With SevenNet-l3i5 (machine-learned potential), we obtain for MnFeO₃ (R3̄, #148) a lowest zone-center optical phonon frequency (negative if imaginary) of -340.9 cm-1.